With r2SCAN meta-GGA, we obtain for Cd substituting for Al (6-fold site) in delta-Pd2Al3 in P-3m1 (1 in 18) a density of electronic states g(E) within roughly 0.4 eV on either side of the Fermi level of 0.246 states/eV per atom. Calculations on monoclinic Ni8GeSi7 in No. 6 with r2SCAN meta-GGA yield a density of electronic states g(E) within roughly 0.4 eV on either side of the Fermi level of 0.263 states/eV per atom. Calculations on orthorhombic SrZn4Cu in No. 65 with r2SCAN meta-GGA yield a density of electronic states g(E) within roughly 0.4 eV on either side of the Fermi level of 0.423 states/eV per atom. Calculations on orthorhombic SrCu2O3 in No. 59 with PBE+D3 yield a density of electronic states g(E) within roughly 0.4 eV on either side of the Fermi level of 0.307 states/eV per atom. Calculations on hexagonal TaNb3N4 in No. 187 with LAK yield a density of electronic states g(E) within roughly 0.4 eV on either side of the Fermi level of 0.070 states/eV per atom. With DFT (PBE), we obtain for Cr_W in body-centered cubic wolfram (sublattice concentration 1/32) a density of electronic states g(E) within roughly 0.4 eV on either side of the Fermi level of 0.489 states/eV per atom. Calculations on HfZrCN in P3m1 with DFT (PBE) yield a density of electronic states g(E) within roughly 0.4 eV on either side of the Fermi level of 0.321 states/eV per atom. Calculations on Ag2Cu3NiSn2 in Amm2 with DFT-LDA yield a density of electronic states g(E) within roughly 0.4 eV on either side of the Fermi level of 0.387 states/eV per atom. Calculations on a vanadium-for-niobium substitution in C40 niobium disilicide in No. 180 (x_V = 16.7%) with DFT-LDA yield a density of electronic states g(E) within roughly 0.4 eV on either side of the Fermi level of 0.344 states/eV per atom. Calculations on neutral V_Te (next to 2 In and 4 Li) in tetragonal lithium indium ditelluride (LiInTe2) in No. 123 (32-atom supercell) with r2SCAN+D3(BJ)+SOC (remark: doubtful) yield a density of electronic states g(E) within roughly 0.4 eV on either side of the Fermi level of 0.299 states/eV per atom. With r2SCAN+rVV10, we obtain for Ag_Pd in rhombohedral iron palladium (FePd) in No. 166 (x_Ag = 25%) a density of electronic states g(E) within roughly 0.4 eV on either side of the Fermi level of 0.772 states/eV per atom, a spin polarization ratio near the Fermi energy of -66.12 %, a net μ_spin per cell of 13.1 μB and a largest on-site spin moment of 3.166 μB. Calculations on trigonal molybdenum monophosphide (MoP) in No. 156 with PW91 yield a density of electronic states g(E) within roughly 0.4 eV on either side of the Fermi level of 0.405 states/eV per atom. Calculations on monoclinic Ir2PdZnB2 in No. 9 with DFT (PBE) yield a density of electronic states g(E) within roughly 0.4 eV on either side of the Fermi level of 0.284 states/eV per atom. Calculations on neutral Zr_i in trigonal ZrPtSe3Te in No. 156 (24-atom supercell) with r2SCAN+D3(BJ) yield a density of electronic states g(E) within roughly 0.4 eV on either side of the Fermi level of 0.455 states/eV per atom. With DFT (PBEsol), we obtain for monoclinic Ta2VNb3C6 in No. 12 a density of electronic states g(E) within roughly 0.4 eV on either side of the Fermi level of 0.377 states/eV per atom and a mixing energy relative to TaNbC2 and VNbC2 in the C2/m structure of 9.202 meV atom⁻¹. Calculations on trigonal KNa3Au8 in No. 156 with PBE+D3 yield a density of electronic states g(E) within roughly 0.4 eV on either side of the Fermi level of 0.238 states/eV per atom.